{"compound": "amorphous SrTiO3", "system": "reaction Ti-O + NH3 → Ti-NH2 + H-O of one molecule with one Ti-O bond, at one 1.77 Å bond picked for a low transition state, with the attacked Ti bonded to 5 O, and the leaving O to 1 Ti and 3 Sr at angles of 91°, 100° and 147° to the bond, in the product", "method": "r2SCAN+rVV10", "remark": "a learned potential made the glass; other bonds change too; the attacked bond doesn't fully break", "Ti···O separation of the attacked centre and the leaving atom [Å]": 2.19, "separation between the Ti under attack and the incoming molecule's N [Å]": 2.28, "r(N_mol···H_transferred) [Å]": 1.94, "distance between the leaving-group oxygen and the transferring hydrogen [Å]": 0.97}